crystal	functional	C33 [GPa]	C44 [GPa]	C66 [GPa]	experiment
zinc-blende GaAs	LDA	117	58.6	58.6	C44 = 59.44 GPa (zincblende, single crystal, 298 K, adiabatic)